FeLaSi (space group P4/nmm) / DFT (r2SCAN) / mean Bader charge (La) 1.20 e / mean Bader charge (Fe) -0.11 e / mean Bader charge (Si) -1.09 e
Bi2Co2O7 (space group Fd-3m) / r²SCAN+U / mean Bader charge (Bi) 2.11 e / mean Bader charge (Co) 1.58 e / mean Bader charge (O) -1.05 e
Cu$_{2}$LiO$_{2}$ (space group Pnma) / r²SCAN+U / mean Bader charge (Li) 0.90 e / mean Bader charge (Cu) 0.79 e / mean Bader charge (O) -1.24 e
Sn$_{6}$Pd$_{4}$Y (space group I$\bar{4}$2m) / DFT (r2SCAN) / mean Bader charge (Y) 1.73 e / mean Bader charge (Pd) -0.80 e / mean Bader charge (Sn) 0.25 e
CaZn2In (space group Fm-3m) / DFT (r2SCAN) / mean Bader charge (Ca) 1.27 e / mean Bader charge (Zn) -0.47 e / mean Bader charge (In) -0.33 e
ReYBa$_{2}$O$_{6}$ (space group Fm$\bar{3}$m) / DFT (r2SCAN) / mean Bader charge (Ba) 1.58 e / mean Bader charge (Y) 2.18 e / mean Bader charge (Re) 2.57 e / mean Bader charge (O) -1.32 e
Ga$_{17}$In$_{2}$ (space group R$\bar{3}$m) / DFT (r2SCAN) / mean Bader charge (In) 0.31 e / mean Bader charge (Ga) -0.04 e
TaW3Mo8 (space group Cmmm) / DFT (r2SCAN) / mean Bader charge (Ta) 0.62 e / mean Bader charge (W) -0.10 e / mean Bader charge (Mo) -0.04 e
AuBr$_{2}$ (space group P$\bar{1}$) / r²SCAN+rVV10 / mean Bader charge (Au) 0.41 e / mean Bader charge (Br) -0.21 e
CuGdO$_{2}$ (space group P6$_{3}$/mmc) / DFT (r2SCAN) / mean Bader charge (Gd) 2.15 e / mean Bader charge (Cu) 0.54 e / mean Bader charge (O) -1.34 e
CuNi$_{14}$Mg (space group Amm2) / DFT (r2SCAN) / mean Bader charge (Mg) 1.59 e / mean Bader charge (Ni) -0.10 e / mean Bader charge (Cu) -0.21 e
ScZr3Mo8 (space group R3m) / DFT (r2SCAN) / mean Bader charge (Sc) 1.53 e / mean Bader charge (Zr) 1.40 e / mean Bader charge (Mo) -0.72 e
Y3Ni7Pd2 (space group R-3m) / DFT (r2SCAN) / mean Bader charge (Y) 1.61 e / mean Bader charge (Ni) -0.50 e / mean Bader charge (Pd) -0.66 e
NiAs-type CoS / DFT (r2SCAN) / mean Bader charge (Co) 0.75 e / mean Bader charge (S) -0.75 e
PtRbO$_{2}$ (space group Cmcm) / DFT (r2SCAN) / mean Bader charge (Rb) 0.87 e / mean Bader charge (Pt) 1.04 e / mean Bader charge (O) -0.96 e
SnHf$_{4}$C$_{2}$Sb (space group P$\bar{6}$m2) / DFT (r2SCAN) / mean Bader charge (Hf) 1.67 e / mean Bader charge (Sn) -1.00 e / mean Bader charge (C) -2.28 e / mean Bader charge (Sb) -1.09 e
Ni5GaS (space group P4/mmm) / DFT (r2SCAN) / mean Bader charge (Ni) 0.06 e / mean Bader charge (Ga) 0.46 e / mean Bader charge (S) -0.73 e
Sn$_{3}$Ni$_{3}$Mg (space group R$\bar{3}$) / DFT (r2SCAN) / mean Bader charge (Mg) 1.58 e / mean Bader charge (Ni) -0.68 e / mean Bader charge (Sn) 0.15 e
PaCaLi$_{2}$F$_{8}$ (space group I$\bar{4}$) / DFT (r2SCAN) / mean Bader charge (Li) 0.92 e / mean Bader charge (Ca) 1.70 e / mean Bader charge (Pa) 2.96 e / mean Bader charge (F) -0.81 e
La$_{4}$N$_{3}$F (space group Cmmm) / DFT (r2SCAN) / mean Bader charge (La) 1.62 e / mean Bader charge (N) -1.86 e / mean Bader charge (F) -0.89 e
CuPdTe2 (space group C2/m) / DFT (r2SCAN) / mean Bader charge (Cu) 0.27 e / mean Bader charge (Pd) -0.15 e / mean Bader charge (Te) -0.06 e
AlAgKF$_{6}$ (space group C2) / DFT (r2SCAN) / mean Bader charge (K) 0.92 e / mean Bader charge (Ag) 1.27 e / mean Bader charge (Al) 2.63 e / mean Bader charge (F) -0.80 e
CuSbAsO6 (space group C2/c) / r²SCAN+U / mean Bader charge (Cu) 1.36 e / mean Bader charge (Sb) 3.07 e / mean Bader charge (As) 2.86 e / mean Bader charge (O) -1.21 e
CrUSe4 (space group P2/m) / r²SCAN+rVV10 / mean Bader charge (Cr) 1.24 e / mean Bader charge (U) 1.96 e / mean Bader charge (Se) -0.80 e